Relaxed structures from a DFT study of interstitial H in amorphous In-Sn oxide (In:Sn = 9:1)

They can include metastable forms and reference structures, such as a clean host or a free molecule. Learned potentials proposed many of the starting structures, and made any amorphous part.

A periodic cell (HIn54O93Sn6, charge +1), relaxed in HSE06:
154
Lattice="12.6639 0 0 0 12.6639 0 0 0 12.6639" pbc="T T T"
O 0.537 4.383 0.011
In 10.745 4.132 0.232
O 11.166 6.17 0.179
O 11.578 2.155 0.363
O 8.644 3.641 0.525
In 7.143 5.222 0.577
In 1.225 2.406 0.713
O 3.347 2.824 0.671
O 11.173 11.551 0.692
In 3.949 4.925 0.805
O 1.572 0.332 0.936
In 10.224 0.682 1.084
O 6.086 2.047 1.216
O 5.477 6.286 1.43
In 10.494 7.775 1.444
O 7.531 9.226 1.388
In 5.603 8.35 1.458
O 1.517 10.317 1.599
In 1.786 8.21 1.732
In 0.151 5.456 1.849
O 2.234 5.959 1.806
In 7.326 11.398 1.78
O 3.751 8.99 1.901
In 0.16 11.886 1.95
O 8.376 0.567 1.971
In 3.354 11.102 2.184
O 12.44 7.475 2.289
O 5.361 11.678 2.308
O 11.033 4.414 2.384
O 8.908 6.774 2.393
In 4.421 2.077 2.456
Sn 7.59 2.366 2.522
O 0.912 3.4 2.631
O 7.206 4.469 2.618
O 11.431 0.723 2.844
O 4.317 4.179 2.808
O 10.329 9.195 2.997
O 3.34 0.497 3.188
In 9.222 4.988 3.406
In 8.279 8.581 3.413
In 5.664 5.745 3.512
In 11.735 2.64 3.575
In 2.43 4.601 3.59
O 6.222 7.835 3.561
O 9.094 2.862 3.739
O 6.186 1.666 3.84
O 7.606 10.632 3.752
O 0.801 11.764 3.925
O 1.411 8.542 4.125
In 11.904 8.547 4.172
O 3.75 6.758 4.345
O 3.926 10.495 4.323
In 5.271 12.139 4.362
O 1.036 5.755 4.585
In 4.715 8.613 4.81
In 2.277 1.1 4.888
O 2.971 3.202 5.02
O 0.259 1.631 5.141
H 4.827 4.225 5.216
O 10.936 6.992 5.172
In 1.865 10.397 5.167
O 11.211 3.706 5.272
In 12.009 12.251 5.32
O 5.646 4.725 5.363
O 8.623 5.394 5.351
Sn 2.135 7.174 5.52
O 8.613 8.623 5.501
In 8.479 10.814 5.594
O 4.331 0.878 5.686
O 12.334 10.026 5.697
In 6.199 1.8 5.921
O 6.82 12.276 5.939
In 12.1 5.473 5.957
O 9.976 12.201 5.963
In 9.326 3.559 6.304
O 2.937 8.89 6.293
O 2.049 12.145 6.275
Sn 9.311 6.948 6.489
O 5.495 7.859 6.575
In 2.911 3.926 6.944
O 7.484 2.865 7.021
O 3.101 6.021 7.001
O 0.575 7.311 6.956
In 12.535 2.43 7.113
O 0.763 4.444 7.215
In 5.54 5.877 7.2
O 12.275 0.273 7.343
O 10.412 5.207 7.373
O 10.377 2.162 7.511
In 3.451 0.289 7.642
O 2.248 2.119 7.637
In 12.142 9.11 7.604
O 7.687 10.257 7.584
O 4.577 11.168 7.609
O 7.628 6.633 7.735
O 10.283 8.142 7.81
Sn 6.465 11.894 7.949
Sn 10.279 0.173 7.957
O 5.549 1.033 8.006
O 4.85 4.078 8.016
In 6.585 8.539 8.175
In 3.287 9.567 8.244
O 10.897 10.826 8.215
In 1.53 6.199 8.51
O 1.218 10.031 8.505
O 8.391 0.063 8.723
In 6.327 2.697 8.894
In 9.355 9.664 8.923
In 0.411 11.916 9.003
O 12.533 2.932 9.237
In 11.163 4.624 9.252
O 4.985 9.146 9.316
O 2.269 0.163 9.445
O 5.548 6.358 9.528
O 2.511 7.819 9.58
In 2.073 2.499 9.712
O 11.263 0.157 9.816
O 2.376 4.663 9.773
O 7.497 4.074 9.892
In 7.799 6.182 9.917
O 7.911 8.445 9.86
O 6.4 11.499 9.889
O 9.842 6.033 10.046
O 12.631 6.076 9.982
O 4.21 2.603 10.225
O 11.84 8.999 10.199
In 4.485 4.689 10.268
In 4.387 7.759 10.721
O 9.201 10.742 10.735
O 6.847 1.516 10.775
In 1.302 9.229 10.752
Sn 7.98 12.382 10.817
In 11.726 1.807 10.895
O 10.4 3.462 10.883
In 11.079 7.274 11.034
O 3.086 10.331 11.106
O 0.462 11.192 11.09
In 8.417 2.821 11.284
O 1.162 1.683 11.362
In 5.093 10.882 11.376
In 1.434 5.854 11.525
In 11.124 10.617 11.529
In 2.201 12.344 11.643
O 3.54 6.09 11.735
O 9.313 0.913 11.754
In 5.054 1.946 12.031
O 7.674 6.722 11.976
O 5.598 8.886 12.04
In 7.906 8.913 11.955
O 5.557 4.203 12.137
O 4.235 12.662 12.114
O 1.166 7.806 12.31
O 10.07 8.749 12.317
O 7.105 11.34 12.354

A periodic cell (HIn54O93Sn6, charge +1), relaxed in r2SCAN:
154
Lattice="12.6639 0 0 0 12.6639 0 0 0 12.6639" pbc="T T T"
O 11.183 6.152 0.149
In 10.784 4.093 0.232
O 11.565 2.103 0.48
O 3.406 2.735 0.635
In 1.278 2.347 0.684
O 8.632 3.699 0.729
In 4.199 4.797 0.71
O 11.206 11.517 0.72
O 1.692 0.267 0.969
In 7.6 5.56 0.985
In 10.214 0.614 1.165
O 6.177 2.101 1.194
In 10.554 7.794 1.382
In 5.614 8.307 1.44
O 7.567 9.125 1.373
O 5.635 6.209 1.458
O 1.571 10.298 1.603
In 0.27 5.499 1.702
O 2.321 5.963 1.799
In 1.871 8.205 1.774
In 7.32 11.352 1.807
O 3.818 9.054 1.932
In 0.219 11.849 1.957
O 8.385 0.525 2.071
In 3.407 11.193 2.214
O 11.233 4.404 2.301
O 8.973 6.608 2.328
O 12.476 7.478 2.264
In 4.468 2.02 2.401
O 5.413 11.84 2.398
Sn 7.639 2.35 2.567
O 1.009 3.279 2.594
O 4.315 4.15 2.763
O 11.431 0.609 2.968
O 7.111 4.467 2.982
O 10.319 9.105 2.984
O 3.367 0.53 3.28
In 8.28 8.515 3.404
In 11.833 2.602 3.509
In 2.429 4.543 3.554
In 5.446 5.807 3.632
O 6.22 7.853 3.558
O 9.162 2.934 3.724
In 9.873 5.178 3.669
O 7.743 10.555 3.694
H 7.569 4.612 3.841
O 6.148 1.77 3.873
O 0.884 11.839 3.955
O 1.427 8.568 4.119
In 11.931 8.505 4.152
O 3.744 6.924 4.3
O 3.935 10.612 4.365
In 5.293 12.337 4.494
O 1.087 5.739 4.602
In 4.761 8.756 4.834
In 2.248 1.103 4.956
O 2.925 3.179 5.037
O 11.147 3.899 5.014
O 10.863 6.823 4.965
O 0.204 1.688 5.17
In 1.88 10.44 5.219
In 11.913 12.292 5.193
O 8.534 5.338 5.268
O 5.527 4.79 5.425
Sn 2.164 7.202 5.516
O 8.602 8.522 5.497
O 12.294 10.029 5.631
In 8.461 10.732 5.606
In 5.628 2.729 5.698
O 4.341 1.069 5.832
O 6.772 11.998 5.936
O 9.92 12.2 5.922
In 12.141 5.473 5.995
In 9.281 3.41 6.108
O 2.924 8.914 6.339
O 2.094 12.174 6.358
Sn 9.253 6.842 6.504
O 5.5 7.889 6.564
O 7.424 2.741 6.764
O 0.526 7.291 6.898
In 2.891 3.923 6.965
O 3.099 6.024 7.014
In 12.586 2.349 7.197
In 5.501 5.872 7.201
O 12.247 0.212 7.3
O 0.72 4.41 7.263
O 10.374 5.14 7.297
O 10.392 2.157 7.398
In 12.133 9.112 7.557
O 7.783 10.237 7.644
In 3.49 0.346 7.747
O 2.149 2.121 7.664
O 7.609 6.591 7.745
O 10.314 8.059 7.74
O 4.551 11.151 7.663
Sn 10.246 0.144 7.905
O 4.907 3.897 7.94
Sn 6.463 11.887 7.926
In 6.623 8.546 8.148
O 10.873 10.792 8.164
O 5.501 0.937 8.258
In 3.287 9.599 8.329
In 1.487 6.189 8.494
O 1.185 9.986 8.493
O 8.367 0.192 8.721
In 6.648 2.532 8.704
In 9.412 9.565 8.94
In 0.379 11.877 8.984
In 11.059 4.541 9.237
O 12.415 2.869 9.305
O 5.018 9.06 9.338
O 2.201 0.152 9.468
O 5.543 6.221 9.476
O 2.495 7.746 9.598
O 2.384 4.635 9.696
O 11.212 0.093 9.799
In 1.929 2.473 9.77
O 7.619 3.984 9.78
In 7.755 6.12 9.943
O 7.928 8.381 9.863
O 6.494 11.384 9.879
O 9.81 6.012 9.991
O 12.604 6.008 9.972
O 11.798 8.97 10.119
In 4.527 4.465 10.166
O 3.965 2.448 10.292
In 4.415 7.618 10.686
In 1.274 9.167 10.734
O 9.216 10.73 10.716
O 6.846 1.465 10.803
Sn 8.003 12.379 10.826
O 3.075 10.313 10.871
In 11.553 1.718 10.975
O 10.277 3.433 10.96
In 11.082 7.228 10.98
O 0.457 11.131 11.105
In 5.093 10.777 11.28
O 1.013 1.566 11.398
In 8.204 2.907 11.489
In 1.512 5.809 11.461
In 11.128 10.605 11.525
In 2.209 12.291 11.616
O 3.613 5.965 11.721
O 9.308 0.937 11.828
In 7.915 8.972 11.922
In 5.037 1.84 11.982
O 5.657 4.022 11.957
O 7.75 6.739 11.998
O 5.58 8.812 12.023
O 4.26 12.517 12.163
O 1.202 7.752 12.313
O 10.106 8.75 12.274
O 7.158 11.256 12.369
O 0.578 4.323 12.6

A periodic cell (HIn54O93Sn6, charge +1), relaxed in HSE06:
154
Lattice="12.6639 0 0 0 12.6639 0 0 0 12.6639" pbc="T T T"
O 11.172 6.144 0.144
In 10.762 4.092 0.235
O 11.558 2.118 0.434
O 3.397 2.744 0.643
In 1.272 2.373 0.66
O 8.62 3.711 0.678
In 4.175 4.808 0.718
O 11.222 11.514 0.74
O 1.643 0.305 0.924
In 7.583 5.549 0.973
In 10.234 0.62 1.143
O 6.152 2.08 1.205
In 10.54 7.759 1.392
In 5.607 8.29 1.437
O 7.541 9.111 1.378
O 5.628 6.205 1.464
O 1.606 10.319 1.646
In 0.26 5.498 1.689
O 2.302 5.967 1.812
In 1.86 8.209 1.764
In 7.334 11.348 1.808
O 3.813 9.011 1.937
O 8.395 0.534 2.032
In 0.243 11.872 1.956
O 11.225 4.408 2.297
O 8.958 6.579 2.328
O 12.478 7.473 2.251
In 3.447 11.123 2.271
In 4.445 2.033 2.401
O 5.432 11.783 2.436
Sn 7.62 2.328 2.556
O 0.999 3.296 2.575
O 4.29 4.158 2.766
O 11.445 0.654 2.932
O 7.072 4.452 2.951
O 10.316 9.047 2.992
O 3.377 0.517 3.277
In 8.273 8.505 3.405
In 11.862 2.612 3.514
In 2.407 4.551 3.546
In 5.435 5.801 3.635
O 6.212 7.846 3.567
O 9.104 2.961 3.715
In 9.862 5.162 3.675
O 7.824 10.556 3.672
H 7.562 4.565 3.786
O 6.143 1.76 3.867
O 0.846 11.817 3.962
O 1.418 8.557 4.134
In 11.931 8.485 4.154
O 3.746 6.917 4.333
O 3.945 10.585 4.388
In 5.278 12.343 4.507
O 1.095 5.74 4.62
In 2.259 1.108 4.95
In 4.76 8.728 4.857
O 2.884 3.179 5.019
O 11.135 3.895 5.001
O 10.874 6.815 4.982
O 0.214 1.679 5.17
In 1.87 10.431 5.217
In 11.919 12.286 5.212
O 8.559 5.34 5.292
O 5.528 4.78 5.426
Sn 2.158 7.202 5.53
O 8.604 8.512 5.493
O 12.297 10.005 5.633
In 8.452 10.719 5.606
In 5.674 2.727 5.686
O 4.357 1.1 5.828
O 6.749 11.954 5.939
O 9.937 12.15 5.938
In 12.144 5.459 5.992
In 9.285 3.424 6.13
O 2.913 8.914 6.348
O 2.135 12.177 6.32
Sn 9.264 6.85 6.511
O 5.506 7.876 6.582
O 7.427 2.763 6.794
In 2.893 3.926 6.932
O 0.53 7.284 6.912
O 3.088 6.018 7.015
In 12.594 2.336 7.196
O 0.729 4.403 7.247
In 5.507 5.867 7.201
O 12.262 0.198 7.292
O 10.403 2.125 7.347
O 10.392 5.143 7.307
In 12.133 9.113 7.547
O 7.769 10.221 7.645
In 3.494 0.351 7.741
O 2.168 2.133 7.659
O 10.308 8.083 7.744
O 4.544 11.166 7.702
O 7.619 6.596 7.754
Sn 10.259 0.136 7.901
O 4.896 3.922 7.944
Sn 6.466 11.881 7.935
O 5.516 0.934 8.242
In 6.623 8.534 8.166
O 10.899 10.787 8.2
In 3.278 9.607 8.331
In 1.496 6.188 8.496
O 1.175 9.987 8.498
O 8.388 0.135 8.715
In 6.589 2.563 8.716
In 9.402 9.59 8.942
In 0.365 11.871 9
In 11.086 4.573 9.242
O 12.422 2.9 9.277
O 5.005 9.049 9.323
O 2.186 0.157 9.45
O 5.545 6.226 9.486
O 2.488 7.75 9.61
In 1.954 2.494 9.748
O 2.379 4.653 9.717
O 11.228 0.153 9.761
O 7.588 3.985 9.801
In 7.758 6.118 9.948
O 7.935 8.394 9.873
O 6.497 11.386 9.887
O 9.81 6.016 9.995
O 12.61 6.026 9.973
In 4.511 4.495 10.186
O 11.817 8.963 10.193
O 3.988 2.472 10.272
In 4.412 7.628 10.683
In 1.282 9.182 10.74
O 9.25 10.741 10.721
O 6.86 1.461 10.802
Sn 8.013 12.366 10.825
In 11.587 1.753 10.944
O 10.298 3.445 10.944
O 3.071 10.333 10.869
In 11.069 7.226 10.99
O 0.447 11.144 11.109
In 5.086 10.793 11.275
O 1.033 1.614 11.366
In 8.252 2.876 11.45
In 1.513 5.839 11.461
In 11.134 10.565 11.573
In 2.207 12.315 11.6
O 3.606 5.992 11.732
O 9.31 0.927 11.814
In 7.9 8.956 11.933
In 5.041 1.863 11.973
O 5.603 4.032 11.975
O 7.724 6.734 11.996
O 5.558 8.829 12.023
O 4.26 12.545 12.117
O 1.226 7.774 12.321
O 10.081 8.731 12.301
O 7.18 11.244 12.372
O 0.594 4.353 12.597

A periodic cell (HIn54O93Sn6, charge -1), relaxed in r2SCAN:
154
Lattice="12.6639 0 0 0 12.6639 0 0 0 12.6639" pbc="T T T"
In 10.755 4.121 0.167
O 11.174 6.175 0.17
O 11.581 2.1 0.384
O 3.349 2.775 0.54
O 8.625 3.557 0.509
O 11.206 11.518 0.631
In 1.219 2.376 0.693
In 7.171 5.218 0.656
In 3.943 4.873 0.769
O 1.505 0.289 0.878
In 10.223 0.618 1.066
O 6.096 2.002 1.087
In 10.432 7.754 1.43
O 5.451 6.227 1.479
In 5.615 8.294 1.537
O 7.566 9.193 1.47
In 1.769 8.169 1.731
O 1.486 10.269 1.667
O 2.195 5.912 1.795
O 3.736 8.963 1.845
In 7.308 11.345 1.804
O 8.371 0.482 1.92
In 0.107 5.449 1.85
In 0.16 11.844 1.953
In 4.431 1.907 2.337
O 10.992 4.404 2.293
O 12.392 7.488 2.292
In 3.356 11.053 2.255
O 5.345 11.737 2.311
Sn 7.618 2.342 2.36
O 8.92 6.709 2.48
O 0.825 3.321 2.59
O 4.243 4.036 2.729
O 7.202 4.414 2.666
O 11.389 0.592 2.903
O 3.167 0.47 3.011
O 10.263 9.221 2.989
In 11.58 2.62 3.513
O 9.168 2.748 3.532
In 9.257 4.93 3.533
In 8.248 8.519 3.47
In 2.365 4.48 3.556
In 5.538 5.591 3.556
O 6.21 7.741 3.608
O 6.223 1.617 3.698
O 7.44 10.615 3.841
O 0.872 11.831 3.953
O 1.383 8.54 4.117
In 11.86 8.559 4.153
O 3.692 6.707 4.292
O 3.966 10.408 4.348
In 5.482 11.968 4.44
O 0.915 5.692 4.484
In 2.18 1.005 4.772
In 4.747 8.493 4.946
O 2.72 3.049 4.963
O 10.847 3.965 4.994
O 0.087 1.698 5.135
O 10.827 6.97 5.093
In 1.882 10.38 5.206
In 11.918 12.29 5.217
O 5.388 4.452 5.304
O 8.305 5.482 5.432
O 4.342 0.733 5.504
Sn 2.058 7.101 5.452
O 8.646 8.642 5.531
In 5.877 2.267 5.608
O 12.306 10.056 5.655
In 8.455 10.78 5.673
In 12.012 5.474 5.905
O 9.93 12.246 5.924
O 6.9 12.219 6.014
O 2.956 8.784 6.287
O 2.011 12.162 6.314
In 9.305 3.531 6.415
Sn 9.325 6.969 6.533
O 5.617 7.556 6.582
In 3.491 3.906 6.727
In 6.395 5.512 6.77
O 7.355 3.045 6.91
O 2.8 5.831 6.869
O 0.495 7.329 6.885
H 4.695 2.565 6.967
In 0.062 2.367 7.185
O 12.274 0.229 7.314
O 10.255 5.221 7.339
In 3.521 0.351 7.538
O 10.441 2.174 7.535
O 0.239 4.507 7.469
O 4.539 11.104 7.49
O 2.276 2.289 7.592
In 12.118 9.134 7.601
O 7.563 10.091 7.627
Sn 10.289 0.144 7.943
O 7.788 6.622 7.891
O 10.313 8.106 7.863
Sn 6.426 11.808 7.945
O 10.772 10.786 8.12
O 5.506 0.899 8.172
O 5.142 4.497 8.171
In 3.273 9.543 8.217
In 6.424 8.289 8.358
O 1.221 10.043 8.443
In 1.479 6.125 8.457
O 8.413 0.043 8.711
In 6.244 2.697 8.826
In 9.251 9.627 8.895
In 0.533 11.96 8.944
In 11.269 4.578 9.149
O 12.611 2.785 9.303
O 2.378 0.181 9.394
O 4.923 9.243 9.397
O 2.49 7.806 9.534
In 2.145 2.558 9.695
O 11.315 0.033 9.828
O 7.539 4.043 9.827
O 2.404 4.714 9.819
O 5.716 6.636 9.901
O 7.931 8.4 9.95
O 6.444 11.421 9.905
O 12.636 6.089 9.985
O 4.297 2.728 10.105
O 9.906 5.94 10.063
In 7.859 6.152 10.091
O 11.858 9.013 10.136
In 4.578 4.885 10.222
O 6.869 1.492 10.747
In 1.294 9.192 10.729
O 9.204 10.726 10.716
O 10.455 3.41 10.833
Sn 7.995 12.371 10.793
In 11.757 1.719 10.918
In 4.284 7.912 10.884
In 11.084 7.28 11.011
O 0.549 11.184 11.03
In 8.447 2.805 11.215
O 1.237 1.655 11.34
O 3.127 10.186 11.261
In 11.162 10.679 11.409
In 5.13 10.88 11.407
In 1.432 5.828 11.52
In 2.237 12.343 11.634
O 9.369 0.89 11.71
O 3.522 6.146 11.79
In 5.068 1.997 11.915
O 4.265 0.024 12.046
In 7.941 8.965 11.999
O 5.599 4.248 12.107
O 5.665 8.915 12.144
O 7.89 6.721 12.158
O 1.127 7.791 12.309
O 10.115 8.778 12.303
O 7.159 11.298 12.368
O 0.496 4.347 12.647

A periodic cell (HIn54O93Sn6, charge -1), relaxed in HSE06:
154
Lattice="12.6639 0 0 0 12.6639 0 0 0 12.6639" pbc="T T T"
In 10.719 4.113 0.174
O 11.167 6.158 0.17
O 11.571 2.117 0.349
O 8.605 3.56 0.473
O 3.341 2.781 0.551
In 7.128 5.181 0.623
In 1.215 2.392 0.674
O 11.211 11.518 0.666
In 3.921 4.872 0.768
O 1.496 0.315 0.858
In 10.227 0.626 1.054
O 6.071 2.004 1.092
O 5.438 6.221 1.467
In 10.444 7.726 1.451
In 5.599 8.283 1.532
O 7.535 9.167 1.451
In 1.769 8.175 1.736
O 1.505 10.287 1.708
In 0.109 5.442 1.805
O 2.192 5.912 1.809
In 7.321 11.333 1.799
O 8.363 0.489 1.888
O 3.733 8.955 1.853
In 0.18 11.875 1.957
In 4.407 1.935 2.331
O 10.996 4.406 2.284
O 12.41 7.468 2.288
In 3.377 11.03 2.283
Sn 7.598 2.332 2.351
O 5.368 11.691 2.351
O 8.945 6.707 2.514
O 0.819 3.333 2.575
O 7.185 4.411 2.636
O 4.221 4.051 2.733
O 11.403 0.643 2.858
O 3.196 0.461 3.028
O 10.287 9.182 2.993
In 11.587 2.631 3.511
O 9.149 2.757 3.489
In 9.234 4.909 3.523
In 5.527 5.599 3.535
In 8.254 8.516 3.462
In 2.341 4.483 3.554
O 6.201 7.742 3.601
O 6.205 1.641 3.697
O 7.556 10.594 3.794
O 0.846 11.836 3.962
O 1.379 8.536 4.137
In 11.874 8.55 4.155
O 3.695 6.727 4.318
O 3.972 10.403 4.366
In 5.44 12.007 4.447
O 0.939 5.694 4.524
In 2.186 1.014 4.775
O 2.725 3.056 4.952
O 10.829 3.966 4.981
In 4.747 8.488 4.952
O 0.09 1.701 5.14
O 10.864 6.995 5.145
In 1.88 10.38 5.201
O 5.413 4.489 5.292
In 11.941 12.287 5.261
O 8.328 5.478 5.444
O 4.349 0.765 5.523
Sn 2.065 7.108 5.475
O 8.637 8.621 5.528
In 5.858 2.329 5.587
O 12.319 10.05 5.657
In 8.455 10.753 5.665
In 12.011 5.459 5.894
O 6.863 12.116 5.997
O 9.952 12.186 5.956
O 2.955 8.796 6.299
O 2.037 12.166 6.281
In 9.305 3.545 6.428
Sn 9.335 6.972 6.539
O 5.633 7.585 6.589
In 3.473 3.907 6.726
In 6.377 5.554 6.769
O 7.368 3.006 6.888
O 2.806 5.831 6.881
O 0.52 7.339 6.909
H 4.688 2.581 6.965
In 0.053 2.366 7.191
O 12.287 0.229 7.32
O 10.261 5.22 7.346
In 3.512 0.353 7.549
O 10.439 2.153 7.496
O 0.236 4.51 7.451
O 4.519 11.121 7.549
O 2.27 2.301 7.591
In 12.126 9.134 7.581
O 7.584 10.094 7.652
O 7.792 6.628 7.884
O 10.311 8.138 7.855
Sn 6.421 11.803 7.948
Sn 10.297 0.141 7.951
O 5.518 0.899 8.152
O 5.16 4.492 8.158
In 3.258 9.549 8.233
O 10.833 10.79 8.187
In 6.452 8.307 8.359
In 1.479 6.127 8.456
O 1.207 10.04 8.463
O 8.424 0.011 8.713
In 6.252 2.695 8.802
In 9.271 9.647 8.914
In 0.488 11.943 8.975
In 11.279 4.599 9.151
O 12.608 2.826 9.294
O 2.33 0.194 9.375
O 4.918 9.206 9.378
O 2.487 7.81 9.563
In 2.144 2.569 9.683
O 11.311 0.11 9.804
O 7.538 4.027 9.826
O 2.414 4.719 9.803
O 5.728 6.604 9.892
O 6.441 11.418 9.904
O 9.909 5.957 10.047
O 12.644 6.091 9.987
O 7.944 8.402 9.956
O 4.296 2.723 10.099
In 7.864 6.136 10.073
In 4.582 4.862 10.209
O 11.867 8.994 10.225
O 6.872 1.48 10.74
O 9.23 10.734 10.73
O 10.446 3.427 10.828
In 1.302 9.208 10.75
Sn 7.994 12.354 10.798
In 11.77 1.759 10.901
In 4.308 7.87 10.854
In 11.076 7.264 11.028
O 0.514 11.193 11.049
In 8.453 2.782 11.195
O 3.105 10.268 11.213
O 1.241 1.68 11.325
In 5.119 10.883 11.398
In 1.449 5.847 11.501
In 11.154 10.619 11.486
In 2.23 12.359 11.616
O 9.347 0.879 11.715
O 3.53 6.128 11.777
In 5.07 1.989 11.904
O 4.261 0.033 12.026
In 7.916 8.91 12.007
O 5.568 4.232 12.104
O 7.857 6.683 12.14
O 5.623 8.909 12.134
O 1.173 7.798 12.321
O 10.083 8.742 12.334
O 7.147 11.286 12.365
O 0.528 4.367 12.63

A periodic cell (HIn54O93Sn6, charge -1), relaxed in r2SCAN:
154
Lattice="12.6639 0 0 0 12.6639 0 0 0 12.6639" pbc="T T T"
O 11.237 6.208 0.103
O 0.483 4.329 0.193
In 10.89 4.154 0.271
O 11.588 2.094 0.508
O 8.716 3.654 0.58
In 7.13 5.191 0.588
O 3.356 2.78 0.667
O 11.21 11.545 0.727
In 1.244 2.381 0.766
In 3.889 4.897 0.76
O 1.669 0.323 1.022
In 10.212 0.643 1.171
O 6.078 2.07 1.212
O 2.17 6.147 1.429
O 5.424 6.234 1.419
In 10.541 7.75 1.387
O 7.52 9.163 1.351
In 5.583 8.306 1.467
O 1.58 10.388 1.593
In 1.81 8.314 1.747
In 7.328 11.349 1.785
O 3.795 9.099 1.924
O 8.351 0.552 2.003
In 0.202 11.89 1.992
In 0.299 5.444 2.2
In 3.415 11.23 2.244
O 8.889 6.736 2.254
O 12.457 7.5 2.284
O 11.1 4.445 2.444
O 5.431 11.82 2.402
In 4.401 2.107 2.472
Sn 7.58 2.361 2.539
O 7.148 4.433 2.629
O 0.975 3.336 2.757
O 4.085 4.232 2.819
O 10.321 9.169 2.946
O 11.405 0.606 2.999
O 3.366 0.54 3.305
In 9.204 4.992 3.331
In 8.286 8.52 3.367
O 6.224 7.82 3.543
In 11.718 2.599 3.597
In 5.537 5.713 3.563
O 9.169 2.851 3.691
O 7.736 10.577 3.693
O 6.137 1.769 3.866
O 0.907 11.798 3.964
In 2.385 4.259 4.054
In 11.904 8.547 4.137
O 1.43 8.582 4.089
O 3.746 6.867 4.285
O 0.973 5.814 4.378
O 3.971 10.583 4.37
In 5.404 12.259 4.48
In 4.759 8.691 4.816
In 2.373 1.003 5.098
O 0.341 1.618 5.124
O 10.906 6.955 5.077
O 3.51 2.948 5.151
O 8.577 5.372 5.249
In 1.902 10.404 5.199
In 11.965 12.284 5.224
O 11.27 3.642 5.33
O 5.679 4.798 5.383
Sn 2.148 7.184 5.47
O 8.583 8.555 5.474
O 12.305 10.044 5.631
In 8.526 10.727 5.602
In 5.628 2.686 5.714
H 1.481 3.966 5.791
O 4.467 0.807 5.912
O 9.948 12.235 5.916
In 12.066 5.492 5.953
O 6.873 12.002 5.954
In 9.277 3.508 6.216
O 2.936 8.882 6.296
Sn 9.282 6.878 6.455
O 2.078 12.054 6.452
O 5.474 7.913 6.608
O 7.445 2.672 6.767
O 3.059 5.996 6.936
O 0.581 7.303 6.883
In 12.54 2.445 7.082
In 2.989 3.875 7.099
In 5.554 5.87 7.143
O 12.24 0.282 7.286
O 10.224 5.185 7.306
O 10.344 2.197 7.545
In 12.143 9.106 7.532
O 2.15 2.034 7.557
O 0.215 4.626 7.639
O 7.613 6.62 7.721
O 10.316 8.086 7.748
O 7.819 10.224 7.662
O 4.619 11.07 7.662
In 3.536 0.24 7.787
Sn 10.256 0.181 7.921
O 5.046 3.861 7.885
Sn 6.508 11.876 7.927
O 10.889 10.822 8.119
In 6.641 8.556 8.176
In 3.333 9.513 8.263
O 5.508 0.888 8.364
O 1.205 10.005 8.481
In 1.51 6.185 8.562
O 8.365 0.19 8.737
In 6.668 2.507 8.712
In 0.403 11.92 8.93
In 9.459 9.589 8.96
O 2.564 4.452 9.212
In 11.257 4.55 9.156
O 12.534 2.711 9.281
O 5.035 9.041 9.376
O 2.238 0.155 9.489
O 5.547 6.197 9.468
O 2.528 7.812 9.531
In 1.976 2.401 9.711
O 11.234 0.07 9.807
O 7.63 3.966 9.808
In 7.843 6.095 9.86
O 7.982 8.36 9.868
O 6.499 11.354 9.881
O 9.905 5.957 9.954
O 11.753 9.014 10.079
In 4.512 4.482 10.161
O 0.084 6.038 10.163
O 4.024 2.476 10.348
In 1.279 9.259 10.636
In 4.391 7.576 10.682
O 9.222 10.742 10.723
Sn 7.991 12.359 10.834
O 6.9 1.493 10.851
O 10.487 3.451 10.93
O 3.08 10.356 10.933
In 11.673 1.691 10.976
In 11.066 7.261 10.954
O 0.451 11.195 11.079
In 8.484 2.818 11.343
In 5.097 10.77 11.299
O 1.111 1.61 11.447
In 11.132 10.629 11.534
O 3.389 5.888 11.554
In 2.212 12.309 11.674
O 9.387 0.878 11.784
In 1.271 6.04 11.942
O 7.692 6.638 11.923
In 7.897 8.852 11.938
In 5.063 1.861 12.033
O 5.558 8.766 12.028
O 5.565 4.175 12.092
O 4.266 12.538 12.184
O 1.08 8.07 12.321
O 10.079 8.751 12.274
O 7.115 11.286 12.364
